Calculated properties

GeBi$_2$Se$_2$Te$_2$ (space group R-3m, rhombohedral) / DFT-LDA / average volume per atom 27.2 A^3/atom